Computed values

With PBEsol+DMFT, we obtain for Ti substituting for Ca in Ca4Al6O13 (I-43m) (1 in 8) a largest local d moment surviving at long times in the paramagnet of 1.967 μ_B and a max. instantaneous d moment of 2.060 μ_B.
With MS-PBEl, we obtain for monoclinic Ca3Ag2Al9 (C2/m) a mean density of states in a window of roughly ±0.4 eV centred on EF of 0.241 states/eV per atom.
With PET-OMAD-S+D3(BJ) (machine-learned potential), we obtain for monoclinic Cs2PbCd2Se4 (C2/m) a volume per atom of 30 A^3/atom.
Calculations on cubic La3Te4 (I-43d) with r2SCAN meta-GGA yield a mean density of states in a window of roughly ±0.4 eV centred on EF of 0.800 states/eV per atom.